Computed values

r2SCAN+rVV10 predicts that a slab model of the orthorhombic Pca21 HfO2 (100) surface (free-standing, 6 cation layers) (polar axis c, 1×2 cell, bare, doped with 1 La for Hf and 1 interstitial H per 51 Å² cell, dopants in the middle layers) (remark: not checked against measurements; the doped film is only metastable) has a ΔE_sol (host + hexagonal La2O3 + H2O → doped host + monoclinic HfO2) of 0.670 eV per La and an unsigned change in vacuum-level step relative to the undoped film of 0.13 eV.